Crystal; Symmetry; Case; Functional; Atomic volume [Å³/atom]
RbHgP; P4/nmm; -; DFT (LDA); 26
ScSnTe; P4/nmm; (001) in-plane biaxial strain of -0.5%; TM; 24